First-principles data

Calculations on Mo(110) with adsorbed SiHBr3 with rev-vdW-DF2 (remark: some starts fell apart, so it may be short-lived) yield a zero-point energy change on adsorption (ΔZPE) of -0.03 eV, a net charge of the adsorbed species by Bader analysis of -0.26 e, a work-function difference between the surface with and without the adsorbate, one adsorbate per 1.12 nm² of -0.95 eV and a wavenumber of the stiffest harmonic adsorbate mode of 2094 cm-1.
With r2SCAN+rVV10, we obtain for polar orthorhombic (Pca21) Hf0.5Zr0.5O2 with Ca on 3.12% of the cation sites, compensating vacancies on 1.56% of the O sites and uncompensated vacancies on 3.12% of the O sites (stress-free, one quasi-random Zr16Hf15CaO61 cell) an ECN of Ca of 6.0, an average bond length of Ca of 2.307 Å, an ECN of Hf of 6.6, an average bond length of Hf of 2.125 Å, an ECN of Zr of 6.4 and an average bond length of Zr of 2.146 Å.
Calculations on a near-interface O vacancy with added NH, for a-Al2O3 on a-InGaZnO4 (at a depth of 6.4 Å in amorphous InGaZnO4 from interface 1) with HSE06 (remark: one site in one model) yield a net spin magnetic moment in charge state +1 of 1 μB and a maximum on-site spin moment from Hirshfeld partitioning, on N, charge state +1 of 0.68 μB.
Calculations on a vanadium substitutional on Ga in indium gallium zinc oxide (R3m) (ordered structure, +2 charge state, defect concentration 1×10²⁰ cm⁻³, electron-phonon scattering neglected) with PBEsol (partly with r2SCAN force constants) + T-matrix and Boltzmann transport (remark: the same calculation in r2SCAN missed its lab check on dopants that give free carriers; the defect's scattering is probably a little low; the real, disordered material conducts heat much less well) yield an average phonon-defect scattering rate at 0.5 THz due to force-constant changes only of 0.013 ns⁻¹, an average phonon-defect scattering rate at 1 THz due to force-constant changes only of 0.17 ns⁻¹, an average phonon-defect scattering rate at 1.5 THz due to force-constant changes only of 0.76 ns⁻¹, an average phonon-defect scattering rate at 2 THz due to force-constant changes only of 2.9 ns⁻¹, an average phonon-defect scattering rate at 3 THz due to force-constant changes only of 27 ns⁻¹ and an average phonon-defect scattering rate at 4 THz due to force-constant changes only of 53 ns⁻¹.
With LDA, we obtain for wurtzite GaN with Yb on 16.7% of the cation sites (stress-free, one quasi-random Ga40Yb8N48 cell, lowest unconstrained path found for polarization reversal in 48 formula units) (remark: not checked against measurements) an energy barrier to polarisation reversal, ΔEb of 97.6 meV per formula unit.
Calculations on an M-phase (P21/c) ZrO2 (011) film with 8 layers of metal ions and vacuum on both sides (2 N substituted for 3 O, 1× per 38 Å² surface cell on each side) with r2SCAN+rVV10 (remark: not checked against measurements) yield a surface stress along the 5.13 Å cell edge (tensile positive) of -1.97 N/m, a τ⊥ (surface stress normal to the 5.13 Å cell edge, tension positive) of 3.07 N/m and a surface shear stress magnitude along the 5.13 Å cell vector of 1.31 N/m.
With PBEsol, we obtain for Al at the coincidence interface of Mo(110) with TiN(001) (one solute atom per 0.84 nm², matched at 12:10 surface cells, rotated by 26.2°, TiN strained by -1.9% and -4.1%) (remark: the same calculation in r2SCAN missed its lab check; an idealized interface, with no sites tried inside the TiN; the fracture surfaces are metastable) a Δ(2γ_int) per solute atom in the Rice-Wang model, solute on the TiN fracture surface (negative = embrittling) of 1.88 eV.
Calculations on an O atom (bonded to 3 Ga; 2.56 Å from the defect) at interstitial H (charge +1; as a hydroxyl; nearest metals Ga at 2.5 Å, Ga at 2.5 Å, Ga at 2.7 Å, Ga at 3.3 Å and Ga at 3.5 Å) in non-crystalline In-Ga oxide of metal composition In:Ga = 1:2 with r2SCAN (remark: such values missed their lab check; a learned potential made the glass) yield a NQCC C_Q for ¹⁷O of 4.57 MHz and an asymmetry parameter η of the electric field gradient tensor of 0.44.